Chevrel-phase TbMo6S8
functional: DFT (r2SCAN)
elastic stiffness constant C11: 134 GPa
elastic stiffness constant C12: 54.4 GPa
elastic stiffness constant C13: 70.2 GPa
elastic stiffness constant C33: 252 GPa
elastic stiffness constant C44: 57.6 GPa
elastic stiffness constant C14: 17.1 GPa

CaYAl3O7 (No. 35)
functional: DFT (r2SCAN)
Bader volume averaged over Ca sites: 12.5 Å^3
Bader volume averaged over Y sites: 13.0 Å^3
Bader volume averaged over Al sites: 3.4 Å^3
Bader volume averaged over O sites: 16.2 Å^3

La2Pt3AuSi4 (P-4m2)
functional: DFT (r2SCAN)
worst-axis resistivity scaling figure of merit ρ0 × λ: 25.1 ×10⁻¹⁶ Ω m²

Pd3AuBi (No. 11)
functional: DFT (r2SCAN)
bulk modulus B: 139 GPa

Na5AgF6 (No. 12)
functional: DFT (r2SCAN)
Bader volume averaged over Na sites: 7.8 Å^3
Bader volume averaged over Ag sites: 19.0 Å^3
Bader volume averaged over F sites: 15.7 Å^3

Ce2Ni3BeSi4 (No. 115)
functional: DFT (r2SCAN)
CIELAB lightness L*: 74
a* (CIELAB colour): 1
CIELAB b*: 4
C*ab: 4

BaAu2Sn4 (P42/mnm)
functional: DFT (r2SCAN)
Im ε_inter at ħω = 0.5 eV: 83
Im ε_inter at ħω = 0.75 eV: 58
Im ε_inter at ħω = 1 eV: 53
Im ε_inter at ħω = 1.25 eV: 37
Im ε_inter at ħω = 1.5 eV: 38
Im ε_inter at ħω = 2 eV: 27

PdAg2Bi (No. 216)
functional: DFT (r2SCAN)
Im ε_inter at ħω = 3 eV: 15
Im ε_inter at ħω = 5 eV: 4.8

Sc4Ru3Ga (No. 166)
functional: DFT (r2SCAN)
real part of the relative permittivity at 633 nm: -1.5
imaginary part of the dielectric constant at a wavelength of 633 nm: 14

BaRuGe2 (No. 11)
functional: DFT (r2SCAN)
remark: elastically unstable
elastic stiffness constant C44: -16.4 GPa
elastic stiffness constant C55: 43.0 GPa
elastic stiffness constant C66: 45.7 GPa
elastic stiffness constant C15: -8.7 GPa
elastic stiffness constant C25: 5.8 GPa
elastic stiffness constant C35: -11.9 GPa

CuZnAuO4 (No. 74)
functional: r2SCAN shifted to the HSE06 gap
index of refraction along a at a wavelength of 589 nm: 3.25
refractive index at 589 nm for light polarized along b: 3.35
refractive index along the c axis at 589 nm: 2.72

Ni13Ir3 (No. 38)
functional: DFT (r2SCAN)
g(EF): 1.18 per eV per atom

PuSe2Cl4 (P-1)
functional: r2SCAN+rVV10
saturation magnetization: 0.24 T
P(EF): 76 %

Mg14GaSb (No. 38)
functional: DFT (r2SCAN)
Im ε_inter at ħω = 0.5 eV: 187
Im ε_inter at ħω = 0.75 eV: 121
Im ε_inter at ħω = 1 eV: 83
Im ε_inter at ħω = 1.25 eV: 54
Im ε_inter at ħω = 1.5 eV: 31
Im ε_inter at ħω = 2 eV: 15

Sr4PdIn (No. 15)
functional: DFT (r2SCAN)
calculated VBM–CBM gap: 0.00 eV

Ni15Cu4Zn (No. 123)
functional: DFT (r2SCAN)
worst-axis resistivity scaling figure of merit ρ0 × λ: 8.97 ×10⁻¹⁶ Ω m²
charge-current spin polarization Pj: 33 %

Y2AgAu2 (No. 127)
functional: DFT (r2SCAN)
bulk modulus B: 88 GPa

vanadium tetrachloride (VCl4) (No. 2)
functional: r2SCAN+U+rVV10
heat of formation: -1.21 eV atom⁻¹

Cd(SH)Br (No. 186)
functional: r2SCAN+rVV10
energy separation ΔE to the next valence band: 0.00 eV

LiYBe2H8 (No. 164)
functional: DFT (r2SCAN)
yttrium 4d occupation number per atom: 1.7
centroid of the occupied Y 4d PDOS (E_VBM = 0): -2.07 eV
hydrogen 1s occupation number per atom: 1.1
centroid of the occupied H 1s PDOS (E_VBM = 0): -2.11 eV

Sr3Pd3Ga2 (No. 63)
functional: DFT (r2SCAN)
Im ε_inter at ħω = 3 eV: 7.4
Im ε_inter at ħω = 5 eV: 3.4

dysprosium(III) chloride (DyCl3) (No. 63)
functional: r2SCAN+rVV10
dysprosium 5d occupation number per atom: 1.7
chlorine 3p occupation number per atom: 5.4
centroid of the occupied Cl 3p PDOS (E_VBM = 0): -1.89 eV

NaSrBiO3 (No. 11)
functional: r2SCAN shifted to the HSE06 gap
long-wavelength refractive index: 2.10
electronic contribution to the dielectric constant: 4.41
optical constant n at 589 nm: 2.19
birefringence Δn at long wavelengths: 0.104
double refraction for 589 nm light: 0.119
Abbe number: 17

C5H4N2O5Pb (No. 14)
functional: r2SCAN+rVV10
elastic stiffness constant C11: 79.7 GPa
elastic stiffness constant C12: 18.9 GPa
elastic stiffness constant C13: 20.4 GPa
elastic stiffness constant C22: 47.7 GPa
elastic stiffness constant C23: 17.4 GPa
elastic stiffness constant C33: 29.4 GPa

NaAg2ZnBr6 (C2/c)
functional: r2SCAN+rVV10
saturation magnetization: 0.042 T
P(EF): -77 %

Y2NiPt2 (Immm)
functional: DFT (r2SCAN)
absorption cross section per unit volume of a small sphere in water from 400 to 700 nm: 18 μm²/μm³
absorption cross section per unit volume of a small sphere in water from 700 to 1350 nm: 5.4 μm²/μm³

Sr2Ir3Ge (R-3m)
functional: DFT (r2SCAN)
heat of formation: -0.41 eV atom⁻¹

Y6Pt5Au (No. 65)
functional: DFT (r2SCAN)
heat of formation: -1.21 eV atom⁻¹

barium metasilicate (BaSiO3) (No. 2)
functional: DFT (r2SCAN)
nearest-neighbour Si–O distance: 1.60 Å
nearest-neighbour Ba–O distance: 2.59 Å

YCrWO6 (P-31c)
functional: r2SCAN+U
mean-field transition temperature TMF: 9.7 K
Weiss constant θ: 9.7 K

Ba2CaMg (P4/mmm)
functional: DFT (r2SCAN)
remark: metallic, and in good metals electrons carry most of the heat
B/G ratio: 1.88
longitudinal speed of sound: 2.82 km s⁻¹
transverse sound velocity: 1.58 km s⁻¹
Debye velocity: 1.75 km s⁻¹
characteristic Debye temperature Θ: 143 K
lower limit of lattice thermal conductivity: 0.25 W m-1 K-1

NaLi6IrO6 (C2/m)
functional: DFT (r2SCAN)
nearest-neighbour Li–O distance: 1.86 Å
nearest-neighbour Ir–O distance: 1.94 Å
nearest-neighbour Na–O distance: 2.39 Å